rhombohedral Mg2HgZnS4 (space group #160), R3m-type order, 30% pairs of dissimilar atoms by r2SCAN → volume 22.6 Å³/atom
orthorhombic Ta3Ru3Pd2 (space group #47) by r2SCAN → density of states within about 0.2 eV of the Fermi level 0.702 states/eV per atom